one Br atom on free-standing monolayer 1H-WSe₂ with a double Se vacancy spanning both faces at minimum separation
functional: rev-vdW-DF2 on r²SCAN+rVV10 geometries
remark: r2SCAN+rVV10 missed the one such barrier measured; bonds of the sheet break open; new bonds form within the sheet; an electronic state is unsure; partly strain, at r2SCAN+rVV10's lattice constant
saddle-point energy for passage through the sheet relative to the isolated atom: 0.52 eV
energy at the through-sheet transition state with respect to half a Br₂ molecule: 1.75 eV
ETS for crossing the sheet vs an adatom on the pristine sheet: 1.49 eV

one manganese atom on an unsupported 1T-phase SnS₂ monolayer with one sulfur vacancy on the upper side
functional: rev-vdW-DF2 on r²SCAN+rVV10 geometries
remark: the same calculation in r2SCAN+rVV10 missed its lab check; may not be converged
saddle-point energy for permeation relative to the free atom: -2.90 eV
ΔETS for passing through the sheet (ref. adatom on pristine sheet): 0.52 eV

Sc adatom on free-standing 1T-phase PtSe₂ monolayer with a single Pt monovacancy
functional: rev-vdW-DF2 on r²SCAN+rVV10 geometries
remark: the same calculation in r2SCAN+rVV10 missed its lab check; may not be converged; the atom pulls one of the sheet's from its place
saddle-point energy for permeation relative to the free atom: -5.54 eV
ΔETS for passing through the sheet (ref. adatom on pristine sheet): -1.31 eV